{"formula": "gas-phase proton-transfer reaction SiBr4 + CH3C(O)OH → SiBr3OC(CH3)(O) + HBr", "xc": "r2SCAN-D4//ωB97X-D3(BJ)", "remark": "the same calculation in ωB97M-V missed its lab check on activation energies; part of the path wasn't followed, so the barrier may be higher", "activation enthalpy at 298 K relative to the separated reactants on the singlet surface [kJ mol⁻¹]": 42.9}
{"formula": "bimolecular gas-phase exchange Ga(C2H5)3 + SiCl(CH3)3 → Ga(C2H5)2Cl + Si(CH2CH3)(CH3)3", "xc": "PW6B95-D3(BJ)//ωB97X-D3(BJ)", "remark": "not checked against measurements", "activation enthalpy at 298 K relative to the separated reactants on the singlet surface [kJ mol⁻¹]": 100.2}
{"formula": "the gas-phase oxidative addition PtCl2(CO)2 + HBr → PtHBrCl2(CO)2", "xc": "PBE0-D3(BJ)//ωB97X-D3(BJ)", "remark": "the same calculation in ωB97M-V missed its lab check on activation energies", "activation enthalpy at 298 K relative to the separated reactants on the singlet surface [kJ mol⁻¹]": 158.6}
{"formula": "the gas-phase oxidative addition Ru(C2H5)Cp(CO) + HBr → RuH(C2H5)CpBr(CO)", "xc": "PW6B95-D3(BJ)//ωB97X-D3(BJ)", "remark": "the same calculation in ωB97M-V missed its lab check on activation energies", "activation enthalpy at 298 K relative to the separated reactants on the singlet surface [kJ mol⁻¹]": 24.7}
{"formula": "the gas-phase ligand exchange RhCl3 + SiH2Cl2 → RhHCl2 + SiHCl3", "xc": "PBE0-D3(BJ)//ωB97X-D3(BJ)", "remark": "not checked against measurements; a ground state's spin is unsure", "activation enthalpy at 298 K relative to the separated reactants on the singlet surface [kJ mol⁻¹]": -83.5}
{"formula": "the gas-phase oxygen transfer IrCl(CO)3 + N2O → IrOCl(CO)3 + N2", "xc": "ωB97M-V//ωB97X-D3(BJ)", "remark": "this method missed its lab check on activation energies; part of the path wasn't followed, so the barrier may be higher; a far lower saddle may exist", "activation enthalpy at 298 K relative to the separated reactants on the singlet surface [kJ mol⁻¹]": 192.2}
{"formula": "gas-phase addition pathway from MoOCl3 + SiH2Cl2 to Mo(SiH2ClO)Cl4", "xc": "PBE0-D3(BJ)//ωB97X-D3(BJ)", "remark": "not checked against measurements", "activation enthalpy at 298 K relative to the separated reactants on the doublet surface [kJ mol⁻¹]": 47.5}
{"formula": "gas-phase H2O activation by Ru(CH2CHCHCH2)(CO)2 through oxidative addition to yield RuH(CH2CHCHCH2)(OH)(CO)2", "xc": "PW6B95-D3(BJ)//ωB97X-D3(BJ)", "remark": "the same calculation in ωB97M-V missed its lab check on activation energies; part of the path wasn't followed, so the barrier may be higher", "activation enthalpy at 298 K relative to the separated reactants on the singlet surface [kJ mol⁻¹]": 105.9}